PBEsol on rescaled r²SCAN geometries run on N5 Ta4 (space group I4/m), bound H–vacancy pair, with the vacancy on the N site,, the lowest of the inequivalent N sites, H next to 5 Ta (remark: not checked against measurements) finished: binding energy of interstitial H to the vacancy (positive if they attract, without zero-point energy) = 1.34 eV, binding energy of interstitial H to the vacancy (positive if they attract, with zero-point energy from r2SCAN) = 1.49 eV